Calculated properties

r²SCAN predicts that Ruddlesden-Popper Al2La2O7Sr (space group No. 139) has a heat of formation of -3.51 eV atom⁻¹.